DFT results

r2SCAN gives Cu4Zn3Al2 [P-3m1] an E_form of -0.14 eV atom⁻¹.
r²SCAN+D3(BJ) predicts that a sheet of GaCl [C2/m] (2 layers) has a ⟨d_NN⟩ of 2.400 Å, a thickness excluding van der Waals radii of 8.947 Å and an average layer spacing d_avg of 5.562 Å.
PBEsol gives YMn3Al2Ga2O12 [C2/m] (remark: not the ground state) a compression modulus of 218 GPa.
r2SCAN gives the (010) surface of Ca2ZrSnS6 [P21/c] (3.5 Å film) (remark: doubtful: it includes the strain energy of another functional's geometry) a surface energy of 0.77 J/m2.
r²SCAN+D3(BJ)-ATM gives a neutral gallium interstitial in In7GaAs7Sb [Cm] (32-atom cell, from the pure elements) (remark: doubtful: it includes the strain energy of another functional's geometry) an E_f of 2.23 eV.
HSEsol gives Si2Sb2Te3S3 [P1] a calculated electronic band gap of 1.06 eV.
HSE03 predicts that the (001) surface plane of Zr3Ti2N5 [I4/mmm] (11.1 Å film) (remark: doubtful) has an electron work function of 1.96 eV.
PBEsol gives the (100) surface plane of BaMg2O3 [Immm] (3.5 Å film) an ionization potential (IP) of 4.29 eV.
PBEsol gives the (100) surface plane of CoPt2Ni [I4/mmm] (3.8 Å film) a surface energy of 2.50 J/m2.
PBEsol predicts that the (11-20) surface plane of Cd2SSe [P3m1] (6.3 Å film) has a surface energy of 0.36 J/m2.
r2SCAN gives SrIn2O4 [P21/m] a lowest photon energy hν with α ≥ 10 μm⁻¹ of 3.922 eV, a reflectivity R(λ = 589 nm) of 11.06 %, an index of refraction n for 589 nm light of 1.996, an extinction coefficient at 589 nm of 0.000, an index of refraction n for 193 nm light of 2.109 and an extinction coefficient at 193 nm of 0.633.
r2SCAN gives Pd2AuAgSn4 [P-3m1] an electronic density of states near the Fermi level (within about 0.2 eV) of 0.345 states/eV per atom.
HSE06 predicts that AuCu3 [P63/mmc] has an electronic density of states near the Fermi level (within about 0.4 eV) of 0.254 states/eV per atom.
r2SCAN gives a substitutional antimony impurity at the tin site in Ba2Ir2SnSi [P4mm] (1 in 4) (remark: doubtful: it includes the strain energy of another functional's geometry) a substitutional energy of -0.75 eV.
PBEsol predicts that neutral antisite lanthanum on the nickel sublattice (site 2 of 3) in La2Ni4GeSi3 [P-4m2] (30-atom cell) has an electronic density of states near the Fermi level (within about 0.4 eV) of 0.529 states/eV per atom.
Experiment gives undoped InGaZnO4 (R-3m) a band gap of 3.5 eV (single crystal). SOGGA predicts that Be substituting for Zn in InGaZnO4 [R3m] (1 in 7) has a calculated maximum gap around the Fermi energy of 1.366 eV and a calculated ε(lowest unoccupied) − ε(highest occupied) of 1.366 eV.
PBEsol predicts that the (100) surface plane of IrRhNi2 [I-4m2] (3.6 Å film) has a calculated electronic band gap of 0.00 eV.
LDA gives a substitutional carbon impurity at the oxygen site in Ni2SiO4 spinel (3.12% C) (remark: doubtful: the moment doesn't fit the electron count, so bands are partly filled on this k-mesh) a net spin magnetization integrated over the cell of 28.47 μ_B and a highest spin moment of any atom of 1.536 μ_B.
MGGAC predicts that NiAl2O4 [I41/amd] has an electronic density of states near the Fermi level (within about 0.4 eV) of 0.429 states/eV per atom, a spin polarisation in the vicinity of the Fermi level of -100 % and a highest spin moment of any atom of 1.697 μ_B.
HLE16 gives the (010) surface plane of KSnH [P21/m] (11.4 Å film) an ionization potential (IP) of 3.29 eV.
rev-vdW-DF2 predicts that Au4Ag3In2 [C2/m] has an electronic density of states near the Fermi level (within about 0.2 eV) of 0.303 states/eV per atom.
PBEsol+DMFT gives a substitutional palladium impurity at the platinum site in ZrPtIn5 [P4/mmm] (1 in 4) a largest long-lived d-shell local moment in the paramagnetic state of 0.010 μ_B and a largest unscreened (instantaneous) d-shell local moment of 0.695 μ_B.
WC gives L21 MnCo2Al an electronic density of states near the Fermi level (within about 0.4 eV) of 0.717 states/eV per atom, a spin polarisation in the vicinity of the Fermi level of 66.70 % and a highest spin moment of any atom of 2.576 μ_B.
When undoped Ba3V2O8 (rhombohedral, R-3m) is measured, the optical gap is 4.0 eV (fundamental absorption boundary, optical absorption). HSE06 gives a substitutional arsenic impurity at the oxygen site (5-fold site) in Ba3V2O8 [R-3m] (1 in 16) a calculated maximum gap around the Fermi energy of 1.552 eV, a calculated ε(lowest unoccupied) − ε(highest occupied) of 1.178 eV, a net spin magnetization integrated over the cell of 1 μ_B and a highest spin moment of any atom of 0.396 μ_B.
r2SCAN gives a neutral La interstitial in LaMn4Al8 [I4/mmm] (26-atom cell, from the pure elements) (remark: not the ground state; doubtful) an E_f of 5.53 eV.
PBEsol gives a substitutional zinc impurity at the aluminum site in Ni5Al [Cmmm] (1 in 6) a substitutional energy of 1.22 eV.
r2SCAN gives a neutral antimony monovacancy (site 3 of 3) in a sheet of BiSbSeTe2 (30-atom cell) (remark: doubtful: the cell, or its vacuum, may be too small for this result) a thickness excluding van der Waals radii of 7.501 Å, an average nearest-neighbor outward relaxation at the defect site of 0.279 Å and a maximum host-atom displacement Δr_max of 0.853 Å.
MACE-MPA-0 (machine-learned potential) predicts that a neutral Ag vacancy (site 1 of 4) in Ag3AsO4 [P-1] (32-atom cell, from the pure elements) has an E_f of 0.24 eV.
HSE03 predicts that a substitutional lead impurity at the germanium site in Ti2TaGe [P4/mmm] (1 in 8) has an electronic density of states near the Fermi level (within about 0.4 eV) of 0.629 states/eV per atom.
r2SCAN gives the (110) surface plane of MgY2S3 [I4/mmm] (10.7 Å film) a surface energy of 0.66 J/m2.
PBEsol gives the (11-20) surface plane of GeSi6C [R3m] (5.5 Å film) (remark: doubtful) an electronic density of states near the Fermi level (within about 0.2 eV) of 0.268 states/eV per atom.
PBEsol predicts that a neutral Ga vacancy (next to 2 Ga, 2 Hf and 5 Zr) in HfZrGa2 [C2] (32-atom cell) has an electronic density of states near the Fermi level (within about 0.4 eV) of 0.680 states/eV per atom.